Calculated properties

Formula  Case  Theory  Remark  Result
HCOOH* dissociating to HCO* + OH* on Rh(111) carrying 1.3 preadsorbed (Cp) per square nanometre  1.57 nm² cell  harmonic transition-state theory on RPBE//rev-vdW-DF2  -  log10 k_fwd (s⁻¹) at 200 °C 4.8; log10 k_fwd (s⁻¹) at 300 °C 6.0; log10 k_fwd (s⁻¹) at 400 °C 6.9; lg(k_rev/s⁻¹) at 300 °C, site-normalised, unit coverages 8.8
reaction Ir(hfac)(CO)2* → Ir(CO)2* + hfac* on Ir(211) precovered with 2.2 B per nm²  1.82 nm² cell, hfac: hexafluoroacetylacetonate  harmonic transition-state theory on r²SCAN+rVV10//rev-vdW-DF2  the same calculation in rev-vdW-DF2 missed its lab check on clean surfaces' barriers; DFT didn't follow the whole path; may be too fast, as any rise to the separated fragments isn't counted  log10 k_fwd (s⁻¹) at 200 °C 5.0; log10 k_fwd (s⁻¹) at 300 °C 6.4; log10 k_fwd (s⁻¹) at 400 °C 7.4; log₁₀ of the surface reaction probability per collision from the gas phase at 300 °C 0.0
AlH3Cl* + NiCl* → AlH2Cl* + NiHCl* on NiAl(100) (Al termination)  -  harmonic transition-state theory on optB88-vdW//rev-vdW-DF2  the same calculation in rev-vdW-DF2 missed its lab check on barriers  log10 of the forward rate constant in s⁻¹ at 200 °C, per site at unit coverages 8.4; log10 of the forward rate constant in s⁻¹ at 300 °C, per site at unit coverages 9.3; log10 of the forward rate constant in s⁻¹ at 400 °C, per site at unit coverages 9.9; lg(k_rev/s⁻¹) at 300 °C, site-normalised, unit coverages 7.8
SiBr2N(CH3)2* → N(CH3)2* + SiBr2* on HfSi(210) (Si-term., b < c < a)  -  harmonic transition-state theory on RPBE//rev-vdW-DF2  a bond is so stretched that an adsorbate may be little more than its pieces; the barrier may be far too high, as the path may not begin at the reactant's lowest pose  log10 k_fwd (s⁻¹) at 200 °C 3.5; log10 k_fwd (s⁻¹) at 300 °C 5.2; log10 k_fwd (s⁻¹) at 400 °C 6.5